First-principles data

amorphous Al59Sc34Hf7 oxide by r²SCAN+rVV10 (remark: a learned potential made the glass; this method failed its lab check; its conductivities tend to be low) -> vibrational thermal conductivity at 600 K in the Allen–Feldman model 1.54 W/m·K
amorphous Ti–Ga–Ge–Si–O (10.5 at.% Ti, 10.2 at.% Ga, 7.4 at.% Ge, 7 at.% Si and 65 at.% O) by r²SCAN+rVV10 (remark: a learned potential made the glass; this method failed its lab check; its conductivities tend to be low) -> vibrational thermal conductivity at 100 K in the Allen–Feldman model 0.420 W/m·K, vibrational thermal conductivity at 150 K in the Allen–Feldman model 0.559 W/m·K, vibrational thermal conductivity at 200 K in the Allen–Feldman model 0.652 W/m·K, vibrational thermal conductivity at 250 K in the Allen–Feldman model 0.718 W/m·K, vibrational thermal conductivity at 400 K in the Allen–Feldman model 0.831 W/m·K, vibrational thermal conductivity at 500 K in the Allen–Feldman model 0.869 W/m·K
amorphous Sn56Al39In5 oxide by r²SCAN+rVV10 (remark: a learned potential made the glass; this method failed its lab check; its conductivities tend to be low) -> vibrational thermal conductivity at 600 K in the Allen–Feldman model 1.03 W/m·K
amorphous SiB:H (77 at.% Si, 18 at.% B and 5 at.% H, mass density 2.435 g cm⁻³) by r²SCAN+rVV10 (remark: a learned potential made the glass; this method failed its lab check; its conductivities tend to be low) -> vibrational thermal conductivity at 100 K in the Allen–Feldman model 0.434 W/m·K, vibrational thermal conductivity at 150 K in the Allen–Feldman model 0.574 W/m·K, vibrational thermal conductivity at 200 K in the Allen–Feldman model 0.654 W/m·K, vibrational thermal conductivity at 250 K in the Allen–Feldman model 0.702 W/m·K, vibrational thermal conductivity at 400 K in the Allen–Feldman model 0.766 W/m·K, vibrational thermal conductivity at 500 K in the Allen–Feldman model 0.783 W/m·K
amorphous SbSeS (atomic ratio Sb:Se:S = 28:52:20) by r²SCAN+rVV10 (remark: a learned potential made the glass; this method failed its lab check; its conductivities tend to be low) -> vibrational thermal conductivity at 600 K in the Allen–Feldman model 0.169 W/m·K
amorphous Sn–In–Ga–O (17.2 at.% Sn, 14.6 at.% In, 4.8 at.% Ga and 63.4 at.% O) by r²SCAN+rVV10 (remark: a learned potential made the glass; this method failed its lab check; its conductivities tend to be low) -> vibrational thermal conductivity at 600 K in the Allen–Feldman model 0.927 W/m·K
amorphous Ta–Ba–Ge–Si–O (17.8 at.% Ta, 6.2 at.% Ba, 4.9 at.% Ge, 3.6 at.% Si and 67.6 at.% O) by r²SCAN+rVV10 (remark: a learned potential made the glass; this method failed its lab check; its conductivities tend to be low) -> vibrational thermal conductivity at 600 K in the Allen–Feldman model 0.615 W/m·K
amorphous Si–P–O (29.1 at.% Si, 3.6 at.% P and 67.3 at.% O) by r²SCAN+rVV10 (remark: a learned potential made the glass; this method failed its lab check; its conductivities tend to be low) -> vibrational thermal conductivity at 100 K in the Allen–Feldman model 0.457 W/m·K, vibrational thermal conductivity at 150 K in the Allen–Feldman model 0.637 W/m·K, vibrational thermal conductivity at 200 K in the Allen–Feldman model 0.764 W/m·K, vibrational thermal conductivity at 250 K in the Allen–Feldman model 0.856 W/m·K, vibrational thermal conductivity at 400 K in the Allen–Feldman model 1.02 W/m·K, vibrational thermal conductivity at 500 K in the Allen–Feldman model 1.09 W/m·K
amorphous Al–Ba–Zr–Si–O (15.3 at.% Al, 9.8 at.% Ba, 7.8 at.% Zr, 6.3 at.% Si and 60.9 at.% O) by r²SCAN+rVV10 (remark: a learned potential made the glass; this method failed its lab check; its conductivities tend to be low) -> vibrational thermal conductivity at 600 K in the Allen–Feldman model 0.786 W/m·K
amorphous InAsS (atomic ratio In:As:S = 7:23:70) by r²SCAN+rVV10 (remark: a learned potential made the glass; this method failed its lab check; its conductivities tend to be low) -> vibrational thermal conductivity at 600 K in the Allen–Feldman model 0.182 W/m·K
amorphous La–Ti–O (19.8 at.% La, 16.8 at.% Ti and 63.4 at.% O) by r²SCAN+rVV10 (remark: a learned potential made the glass; this method failed its lab check; its conductivities tend to be low) -> vibrational thermal conductivity at 100 K in the Allen–Feldman model 0.398 W/m·K, vibrational thermal conductivity at 150 K in the Allen–Feldman model 0.546 W/m·K, vibrational thermal conductivity at 200 K in the Allen–Feldman model 0.655 W/m·K, vibrational thermal conductivity at 250 K in the Allen–Feldman model 0.733 W/m·K, vibrational thermal conductivity at 400 K in the Allen–Feldman model 0.856 W/m·K, vibrational thermal conductivity at 500 K in the Allen–Feldman model 0.894 W/m·K
amorphous Ta–Ti–O (17.4 at.% Ta, 13.1 at.% Ti and 69.6 at.% O) by r²SCAN+rVV10 (remark: a learned potential made the glass; this method failed its lab check; its conductivities tend to be low) -> vibrational thermal conductivity at 100 K in the Allen–Feldman model 0.388 W/m·K, vibrational thermal conductivity at 150 K in the Allen–Feldman model 0.542 W/m·K, vibrational thermal conductivity at 200 K in the Allen–Feldman model 0.655 W/m·K, vibrational thermal conductivity at 250 K in the Allen–Feldman model 0.738 W/m·K, vibrational thermal conductivity at 400 K in the Allen–Feldman model 0.881 W/m·K, vibrational thermal conductivity at 500 K in the Allen–Feldman model 0.928 W/m·K
amorphous Al–Ba–Si–Zr–O (21.8 at.% Al, 10.1 at.% Ba, 6.5 at.% Si, 2 at.% Zr and 59.7 at.% O) by r²SCAN+rVV10 (remark: a learned potential made the glass; this method failed its lab check; its conductivities tend to be low) -> vibrational thermal conductivity at 600 K in the Allen–Feldman model 0.811 W/m·K
amorphous Hf–Al–O–N (21.6 at.% Hf, 16.3 at.% Al, 50.9 at.% O and 11.2 at.% N) by r²SCAN+rVV10 (remark: a learned potential made the glass; this method failed its lab check; its conductivities tend to be low) -> vibrational thermal conductivity at 100 K in the Allen–Feldman model 0.355 W/m·K, vibrational thermal conductivity at 150 K in the Allen–Feldman model 0.513 W/m·K, vibrational thermal conductivity at 200 K in the Allen–Feldman model 0.640 W/m·K, vibrational thermal conductivity at 250 K in the Allen–Feldman model 0.738 W/m·K, vibrational thermal conductivity at 400 K in the Allen–Feldman model 0.905 W/m·K, vibrational thermal conductivity at 500 K in the Allen–Feldman model 0.960 W/m·K
amorphous Hf–Si–Y–O (22.1 at.% Hf, 7.5 at.% Si, 4.4 at.% Y and 65.9 at.% O) by r²SCAN+rVV10 (remark: a learned potential made the glass; this method failed its lab check; its conductivities tend to be low) -> vibrational thermal conductivity at 600 K in the Allen–Feldman model 0.856 W/m·K
amorphous As11Te59Se30 by r²SCAN+rVV10 (remark: a learned potential made the glass; this method failed its lab check; its conductivities tend to be low) -> vibrational thermal conductivity at 600 K in the Allen–Feldman model 0.131 W/m·K
amorphous In70Sn25Ge5 oxide by r²SCAN+rVV10 (remark: a learned potential made the glass; this method failed its lab check; its conductivities tend to be low) -> vibrational thermal conductivity at 600 K in the Allen–Feldman model 0.855 W/m·K
amorphous Bi–Pb–O (24.2 at.% Bi, 19.8 at.% Pb and 56 at.% O) by r²SCAN+rVV10 (remark: a learned potential made the glass; the cells have voids; this method failed its lab check; its conductivities tend to be low) -> vibrational thermal conductivity at 100 K in the Allen–Feldman model 0.210 W/m·K, vibrational thermal conductivity at 150 K in the Allen–Feldman model 0.269 W/m·K, vibrational thermal conductivity at 200 K in the Allen–Feldman model 0.311 W/m·K, vibrational thermal conductivity at 250 K in the Allen–Feldman model 0.339 W/m·K, vibrational thermal conductivity at 400 K in the Allen–Feldman model 0.382 W/m·K, vibrational thermal conductivity at 500 K in the Allen–Feldman model 0.394 W/m·K
amorphous Ge–Zr–Nb–Si–O (14.2 at.% Ge, 10 at.% Zr, 5.8 at.% Nb, 2.3 at.% Si and 67.6 at.% O) by r²SCAN+rVV10 (remark: a learned potential made the glass; this method failed its lab check; its conductivities tend to be low) -> vibrational thermal conductivity at 100 K in the Allen–Feldman model 0.399 W/m·K, vibrational thermal conductivity at 150 K in the Allen–Feldman model 0.536 W/m·K, vibrational thermal conductivity at 200 K in the Allen–Feldman model 0.630 W/m·K, vibrational thermal conductivity at 250 K in the Allen–Feldman model 0.696 W/m·K, vibrational thermal conductivity at 400 K in the Allen–Feldman model 0.808 W/m·K, vibrational thermal conductivity at 500 K in the Allen–Feldman model 0.845 W/m·K
amorphous Ta64Si36 oxide by r²SCAN+rVV10 (remark: a learned potential made the glass; this method failed its lab check; its conductivities tend to be low) -> vibrational thermal conductivity at 100 K in the Allen–Feldman model 0.328 W/m·K, vibrational thermal conductivity at 150 K in the Allen–Feldman model 0.432 W/m·K, vibrational thermal conductivity at 200 K in the Allen–Feldman model 0.504 W/m·K, vibrational thermal conductivity at 250 K in the Allen–Feldman model 0.558 W/m·K, vibrational thermal conductivity at 400 K in the Allen–Feldman model 0.660 W/m·K, vibrational thermal conductivity at 500 K in the Allen–Feldman model 0.697 W/m·K
amorphous GaGeSeS (atomic ratio Ga:Ge:Se:S = 23:10:54:13) by r²SCAN+rVV10 (remark: a learned potential made the glass; this method failed its lab check; its conductivities tend to be low) -> vibrational thermal conductivity at 600 K in the Allen–Feldman model 0.183 W/m·K
amorphous GeSbTeSe (atomic ratio Ge:Sb:Te:Se = 40:26:14:20) by r²SCAN+rVV10 (remark: a learned potential made the glass; this method failed its lab check; its conductivities tend to be low) -> vibrational thermal conductivity at 100 K in the Allen–Feldman model 0.156 W/m·K, vibrational thermal conductivity at 150 K in the Allen–Feldman model 0.165 W/m·K, vibrational thermal conductivity at 200 K in the Allen–Feldman model 0.168 W/m·K, vibrational thermal conductivity at 250 K in the Allen–Feldman model 0.170 W/m·K, vibrational thermal conductivity at 400 K in the Allen–Feldman model 0.171 W/m·K, vibrational thermal conductivity at 500 K in the Allen–Feldman model 0.172 W/m·K
amorphous Ga41Sn38Zn21 oxide by r²SCAN+rVV10 (remark: a learned potential made the glass; this method failed its lab check; its conductivities tend to be low) -> vibrational thermal conductivity at 600 K in the Allen–Feldman model 0.940 W/m·K
amorphous AgGeTeSe (atomic ratio Ag:Ge:Te:Se = 7:26:43:24) by r²SCAN+rVV10 (remark: a learned potential made the glass; this method failed its lab check; its conductivities tend to be low) -> vibrational thermal conductivity at 600 K in the Allen–Feldman model 0.147 W/m·K
amorphous Ta–Al–O (18.6 at.% Ta, 14 at.% Al and 67.4 at.% O) by r²SCAN+rVV10 (remark: a learned potential made the glass; this method failed its lab check; its conductivities tend to be low) -> vibrational thermal conductivity at 100 K in the Allen–Feldman model 0.352 W/m·K, vibrational thermal conductivity at 150 K in the Allen–Feldman model 0.497 W/m·K, vibrational thermal conductivity at 200 K in the Allen–Feldman model 0.606 W/m·K, vibrational thermal conductivity at 250 K in the Allen–Feldman model 0.688 W/m·K, vibrational thermal conductivity at 400 K in the Allen–Feldman model 0.830 W/m·K, vibrational thermal conductivity at 500 K in the Allen–Feldman model 0.878 W/m·K
amorphous Ge30Sb18Te52 by r²SCAN+rVV10 (remark: a learned potential made the glass; this method failed its lab check; its conductivities tend to be low) -> vibrational thermal conductivity at 600 K in the Allen–Feldman model 0.167 W/m·K
amorphous AsSe (atomic ratio As:Se = 12:88) by r²SCAN+rVV10 (remark: a learned potential made the glass; this method failed its lab check; its conductivities tend to be low) -> vibrational thermal conductivity at 600 K in the Allen–Feldman model 0.139 W/m·K
amorphous SnSiTe (atomic ratio Sn:Si:Te = 15:46:39) by r²SCAN+rVV10 (remark: a learned potential made the glass; this method failed its lab check; its conductivities tend to be low) -> vibrational thermal conductivity at 100 K in the Allen–Feldman model 0.137 W/m·K, vibrational thermal conductivity at 150 K in the Allen–Feldman model 0.149 W/m·K, vibrational thermal conductivity at 200 K in the Allen–Feldman model 0.155 W/m·K, vibrational thermal conductivity at 250 K in the Allen–Feldman model 0.158 W/m·K, vibrational thermal conductivity at 400 K in the Allen–Feldman model 0.163 W/m·K, vibrational thermal conductivity at 500 K in the Allen–Feldman model 0.164 W/m·K
amorphous GeSiSe (atomic ratio Ge:Si:Se = 44:26:30) by r²SCAN+rVV10 (remark: a learned potential made the glass; this method failed its lab check; its conductivities tend to be low) -> vibrational thermal conductivity at 600 K in the Allen–Feldman model 0.262 W/m·K
amorphous Si57Al43 oxide by r²SCAN+rVV10 (remark: a learned potential made the glass; this method failed its lab check; its conductivities tend to be low) -> vibrational thermal conductivity at 600 K in the Allen–Feldman model 1.20 W/m·K
amorphous Al–La–Y–Hf–O (16.1 at.% Al, 11.8 at.% La, 8.3 at.% Y, 3.1 at.% Hf and 60.6 at.% O) by r²SCAN+rVV10 (remark: a learned potential made the glass; this method failed its lab check; its conductivities tend to be low) -> vibrational thermal conductivity at 100 K in the Allen–Feldman model 0.396 W/m·K, vibrational thermal conductivity at 150 K in the Allen–Feldman model 0.552 W/m·K, vibrational thermal conductivity at 200 K in the Allen–Feldman model 0.665 W/m·K, vibrational thermal conductivity at 250 K in the Allen–Feldman model 0.744 W/m·K, vibrational thermal conductivity at 400 K in the Allen–Feldman model 0.869 W/m·K, vibrational thermal conductivity at 500 K in the Allen–Feldman model 0.908 W/m·K
amorphous Zn–In–Ga–Sn–O (28 at.% Zn, 9 at.% In, 5.9 at.% Ga, 2.3 at.% Sn and 54.9 at.% O) by r²SCAN+rVV10 (remark: a learned potential made the glass; this method failed its lab check; its conductivities tend to be low) -> vibrational thermal conductivity at 600 K in the Allen–Feldman model 0.870 W/m·K